Simulation summary

## NiAl in Pm-3m, randomly placed Ge atoms on Al sites, 25.0 per 100 lattice sites, or 50% of the Al sites, atoms at rest, averaged over directions
r2SCAN + Kubo-Greenwood on PBEsol geometries results
residual electrical resistivity: 16.3 uOhm cm
residual resistivity per unit defect concentration: 0.65 μΩ cm per % of sites